Simulation summary

orthorhombic BaPd₂Si (Pmmn) by r²SCAN -> calculated bandgap 0.0 eV
monoclinic Sn₅TeSe₅ (C2/m) by r2SCAN+rVV10 -> real part of the dielectric function at 633 nm 19, imaginary part of the dielectric function at 633 nm 24
orthorhombic Ho₃Ag₃Ga₈ (Immm) by r²SCAN -> mean atomic volume 19 Å³ per atom
AsPO5 (C2/c) by r²SCAN -> calculated smallest valence-to-conduction band separation at the same k-point 3.56 eV
tetragonal RhIr₂Cu (P4mm) by r²SCAN -> EFG V_zz (Rh) 2.55 ×10²¹ V/m², (V_xx − V_yy)/V_zz at the Rh site 0.00, EFG V_zz (Cu) 0.42 ×10²¹ V/m², (V_xx − V_yy)/V_zz at the Cu site 0.00, abs(C_Q) for Cu 2.25 MHz, highest nuclear quadrupole resonance frequency of copper 1.12 MHz
tetragonal La₅InGa₂ (I4/mcm) by r²SCAN -> bulk modulus −V(∂P/∂V) 38.0 GPa
hexagonal LaGa₃ (P6₃/mmc) by r²SCAN -> La 5d partial density of states at the Fermi level per eV per La atom 0.42, La 4f partial density of states at the Fermi level per eV per La atom 0.077, Ga 4s partial density of states at the Fermi level per eV per Ga atom 0.025, Ga 4p partial density of states at the Fermi level per eV per Ga atom 0.20
orthorhombic Ca₂Pt₅Ga₄ (Fmmm) by r²SCAN -> bulk elastic modulus 120 GPa
rhombohedral BaCu₂Zn (R3m) by r²SCAN -> Bader volume averaged over Ba sites 30.7 Å³, Bader volume averaged over Cu sites 19.6 Å³, Bader volume averaged over Zn sites 19.6 Å³
triclinic C₁₃H₁₆ClN₅O₃PtS (P1̄) by r2SCAN+rVV10 -> d_NN(Pt–N) 2.02 Å, d_NN(Pt–Cl) 2.31 Å
monoclinic KCrP₂SeS₆ (C2) by r2SCAN+rVV10 -> electron effective mass along b 1.7 mₑ, electron effective mass along a direction 20° from [101] 24 mₑ, electron effective mass along a direction 2° from [101̄] 36 mₑ
orthorhombic Ba₃FeO₅ (Fmmm) by r2SCAN+U -> crystallographic density D_x 5.84 g/cm³
Ba3Pd2Sn3 (Cmcm) by r²SCAN -> EFG V_zz (Pd) 9.04 ×10²¹ V/m², (V_xx − V_yy)/V_zz at the Pd site 0.83, abs(C_Q) for Pd 144 MHz, highest nuclear quadrupole resonance frequency of palladium 39.2 MHz
rhombohedral Cs₆O₂BrCl (R3) by r2SCAN+rVV10 -> electron DOS effective mass 0.39 mₑ, conduction-band effective DOS at 300 K 6e+18 per cm³, energy separation to the next conduction band 0.77 eV, m_h* 2.3 mₑ, density of states effective mass of holes 5.1 mₑ, hole effective density of states (Nv) at 300 K 2.9e+20 per cm³
tetragonal KLiMgS₂ (I4̄m2) by r²SCAN -> energy above the convex hull 0.0 meV/atom, cohesion energy 3.57 eV atom⁻¹, crystallographic density D_x 2.01 g/cm³
tetragonal Ti₄Mn₃Ru (P4/mmm) by r²SCAN -> imaginary part of the interband dielectric function at 0.5 eV 61, imaginary part of the interband dielectric function at 0.75 eV 43, imaginary part of the interband dielectric function at 1 eV 32, imaginary part of the interband dielectric function at 1.25 eV 29, imaginary part of the interband dielectric function at 1.5 eV 24, imaginary part of the interband dielectric function at 2 eV 21